Computed values

With BEEF-vdW, we obtain for YSi3 (I4/mmm) a DOS near EF (about ±0.4 eV) of 0.365 states/eV per atom. Calculations on TiMo6Co (C2/m) with HSE06 yield a DOS near EF (about ±0.4 eV) of 0.562 states/eV per atom, a spin polarisation in the vicinity of the Fermi level of 12.11 % and a maximum local spin moment of 2.149 μ_B. With r2SCAN, we obtain for Sr3ZrAl2O9 (P-3m1) a DOS near EF (about ±0.4 eV) of 0.541 states/eV per atom. With PBEsol, we obtain for Rh2Zn4GeSi (P-6m2) a DOS near EF (about ±0.4 eV) of 0.203 states/eV per atom. Calculations on W3Si4 (I4/mmm) with SCAN yield a DOS near EF (about ±0.4 eV) of 0.196 states/eV per atom. Calculations on Ir2CoNiAl4 (P4/mmm) with LDA yield a DOS near EF (about ±0.4 eV) of 0.430 states/eV per atom and a maximum local spin moment of 0.003 μ_B. With BLYP, we obtain for SrLaCa2Au4Ga4 (C2/m) a DOS near EF (about ±0.4 eV) of 0.602 states/eV per atom. Calculations on Sc5Si3 (P63/mcm) with vdW-DF-cx yield a DOS near EF (about ±0.4 eV) of 0.700 states/eV per atom. Calculations on v_Al[0] (next to 9 Al and 3 Ti) in TiAl3 (R-3m) (36 atoms/cell) with HSE06 yield a DOS near EF (about ±0.4 eV) of 0.420 states/eV per atom. Calculations on Br substituting for Se (4-fold site) in LaMo6Se8 (R-3) (1 in 16) with PBEsol yield a DOS near EF (about ±0.4 eV) of 0.305 states/eV per atom. Calculations on O_N in ordered Hf0.5Ti1.5CN (R-3m) (1 of 8 replaced) with PBEsol yield a DOS near EF (about ±0.4 eV) of 0.335 states/eV per atom. Calculations on v_Ta[0] (next to 2 As and 4 P) in Ta2Nb4As3P3 (Cm) (36 atoms/cell) with r2SCAN+SOC yield a DOS near EF (about ±0.4 eV) of 0.370 states/eV per atom. Calculations on UWN4 (P4/mmm) with TM yield a DOS near EF (about ±0.4 eV) of 0.403 states/eV per atom and a ΔE_mix vs. Fm-3m UN2 and Fm-3m WN2 of 70.06 meV per atom. Calculations on PtNi5Al6 (Cmmm) with r2SCAN yield a DOS near EF (about ±0.4 eV) of 0.420 states/eV per atom. With r2SCAN, we obtain for AgRh3NiPt4 (Fmm2) a DOS near EF (about ±0.4 eV) of 1.083 states/eV per atom, a spin polarisation in the vicinity of the Fermi level of -30.56 %, a maximum local spin moment of 1.105 μ_B and a ΔE_mix vs. Fmm2 AgRh3Pt5 and Fmm2 AgRh3Ni5 of -30.99 meV per atom. Calculations on ordered Sr2.5Ca0.5Sn5 (Amm2) with HISS yield a DOS near EF (about ±0.4 eV) of 0.330 states/eV per atom and a ΔE_mix vs. Cmcm Sr3Sn5 and Cmcm Ca3Sn5 of 0.060 meV per atom. Calculations on Ge substituting for Ga in Zr6GaBi (Pm-3) (1 in 4) with HSE06 yield a DOS near EF (about ±0.4 eV) of 0.964 states/eV per atom. Calculations on Sn4S4Te3Se (Pm) with r2SCAN+D3(BJ) yield a DOS near EF (about ±0.4 eV) of 0.136 states/eV per atom and a ΔE_mix vs. Pmc21 SnSSe and Pmc21 SnSTe of 7.946 meV per atom. Calculations on TaWMo2Ge4Si4 (Imm2) with r2SCAN yield a DOS near EF (about ±0.4 eV) of 0.257 states/eV per atom and a ΔE_mix vs. Amm2 WMoGe2Si2 and Amm2 TaMoGe2Si2 of 3.298 meV per atom. Calculations on v_Sc[0] (next to 8 In and 4 Sc) in Sc3In2Al (P4/mmm) (24 atoms/cell) with TM yield a DOS near EF (about ±0.4 eV) of 0.745 states/eV per atom. Calculations on v_Ru[0] in RuCu2Al3 (P4/mmm) (24 atoms/cell) with vdW-DF3-opt2 (remark: doubtful) yield a DOS near EF (about ±0.4 eV) of 0.289 states/eV per atom. With HSE06, we obtain for v_Y[0] (next to 2 As, 1 Au and 3 Se) in Y4AuAsSe2 (P2/m) (32 atoms/cell) a DOS near EF (about ±0.4 eV) of 0.455 states/eV per atom. Calculations on ordered AgSnSi0.5Ge0.5Se4 (C2) with HSE12 yield a DOS near EF (about ±0.4 eV) of 0.349 states/eV per atom. With LDA, we obtain for BaMgAuGe2 (F222) a DOS near EF (about ±0.4 eV) of 0.280 states/eV per atom. Calculations on Mo_Pt in Pt (1 of 27 replaced) with LDA yield a DOS near EF (about ±0.4 eV) of 1.363 states/eV per atom. Calculations on Cr3C (Pnma) with v2-sregTM yield a DOS near EF (about ±0.4 eV) of 0.815 states/eV per atom. With HSE06, we obtain for v_Ge[0] (site 4 of 4) in La2FeGe4 (Amm2) (35 atoms/cell) a DOS near EF (about ±0.4 eV) of 0.317 states/eV per atom, a spin polarisation in the vicinity of the Fermi level of 0.34 %, a total magnetic moment per cell of 13.76 μ_B and a maximum local spin moment of 2.835 μ_B. Calculations on Sn_Ge in Ca3PdGa3Ge2 (P31m) (1 of 6 replaced) with HSE06 yield a DOS near EF (about ±0.4 eV) of 0.284 states/eV per atom. With r2SCAN, we obtain for C_N (next to 2 Hf and 4 Nb) in HfNb4N5 (I4/m) (1 of 20 replaced) a DOS near EF (about ±0.4 eV) of 0.307 states/eV per atom. Calculations on v_Si[0] (next to 4 Ge) in SnSi4CGe4 (I-4m2) (50 atoms/cell) with GFN1-xTB (tight binding) yield a DOS near EF (about ±0.4 eV) of 0.142 states/eV per atom. With r2SCAN, we obtain for a neutral Hf interstitial in HfRe3S4Te4 (R3m) (24-atom cell) a DOS near EF (about ±0.4 eV) of 0.342 states/eV per atom. With PBEsol, we obtain for v_Sc[0] (next to 2 As and 4 Te) in Sc4AsTe4 (C2/m) (27 atoms/cell) a DOS near EF (about ±0.4 eV) of 0.192 states/eV per atom.